Compound & Space group & System & Functional & Calculated band gap [eV] \\
\hline
SrCaAu2Sn2 & P-3m1 & (11-20) surface, 4.8 Å film & HSE12s & 0.00 \\